Calculated properties

HSE06 predicts that Cu2HgBr2ClI (P1) has a mean distance from Cl to its 3 nearest neighbours of 2.441 Å.
r2SCAN+D3(BJ) predicts that Ca4O4BrCl3 (Cm) has a mean distance from Cl to its 3 nearest neighbours of 2.721 Å and a mean distance from Br to its 3 nearest neighbours of 2.859 Å.
r2SCAN predicts that Ba4SbI4Cl (Immm) has a mean distance from Cl to its 3 nearest neighbours of 3.315 Å.
rVV10 gives Sr4Br3ClI4 (P1) a mean distance from Cl to its 3 nearest neighbours of 2.918 Å.
r2SCAN+D3(BJ) predicts that Sb2Se2BrCl (Cm) has a mean distance from Cl to its 3 nearest neighbours of 2.884 Å and a mean distance from Br to its 3 nearest neighbours of 3.011 Å.
r2SCAN+D3(BJ) gives Sb2Se2ICl (C2/m) a mean distance from Cl to its 3 nearest neighbours of 2.862 Å and a mean distance from I to its 3 nearest neighbours of 3.181 Å.